Calculated properties

OFR2 run on LaYLu2O6 (Pmn21, No. 31) (remark: doubtful: it includes the strain energy of another functional's geometry) finished: enthalpy of mixing ΔH_mix from the Pnma end members LaLuO3 and YLuO3 = 3.967 meV/atom
WC run on Rb4Fe2S5 (P-1, No. 2) (remark: not the ground state) finished: density of states N(E) averaged over approximately EF ± 0.4 eV = 0.425 states/eV per atom, spin polarization ratio near the Fermi energy = 27.82 %, maximum atom-resolved spin moment = 3.019 μ_B